Computed values

Crystal; Space group; Case; Theory; Remark; Result
β-Ga2O3; C2/m; Ca_Ga–Ge_Ga center, charge +1, spin 1/2, on the Ga site with 4 O at a mean 1.84 Å and the Ga site with 6 O at a mean 2.00 Å, about C1 symmetry, nucleus: O with 3 Ga at 1.85 to 1.96 Å, 2.74 Å from the atom with the most spin; PBEsol on HSE06 geometries; -; "isotropic ¹⁷O hyperfine coupling a -5.71 MHz; axial ¹⁷O hyperfine coupling b (A∥ = a + 2b) -11.3 MHz; quadrupole coupling eQVzz/h of ¹⁷O 6.05 MHz; net spin on the atom (in its Voronoi cell) 0.070 electrons"
monoclinic HfO2; -; Ca_Hf–v_O center, charge +1, spin 1/2, on the O site with 3 Hf at a mean 2.08 Å, about C1 symmetry, nucleus: O with 3 Hf at 2.04 to 2.19 Å, 2.54 Å from the atom with the most spin; PBEsol on HSE06 geometries; this charge is never the stable one; "isotropic ¹⁷O hyperfine coupling a -11.4 MHz; axial ¹⁷O hyperfine coupling b (A∥ = a + 2b) -19.8 MHz; quadrupole coupling eQVzz/h of ¹⁷O -2.04 MHz; net spin on the atom (in its Voronoi cell) 0.127 electrons"
monoclinic ZrO2; -; Al_Zr–Al_Zr center, charge -1, spin 1/2, about C1 symmetry, nucleus: O with 1 Al at 1.84 Å and 2 Zr at 2.19 to 2.23 Å, 2.4 Å from the atom with the most spin; r2SCAN on HSE06 geometries; "this charge is never the stable one; in a test radical the isotropic part was over 25% off the all-electron value"; "isotropic ¹⁷O hyperfine coupling a -49.3 MHz; axial ¹⁷O hyperfine coupling b (A∥ = a + 2b) -33.9 MHz"
alpha-quartz GeO2; P3121; N on O's site next to Y on Ge's site, charge 0, spin 1, about C1 symmetry, nucleus: O with 2 Ge at 1.74 Å, 3.03 Å from the atom with the most spin; PBEsol on HSE06 geometries; -; "isotropic ¹⁷O hyperfine coupling a -4.47 MHz; axial ¹⁷O hyperfine coupling b (A∥ = a + 2b) -1.29 MHz; quadrupole coupling eQVzz/h of ¹⁷O -7.38 MHz; net spin on the atom (in its Voronoi cell) 0.016 electrons"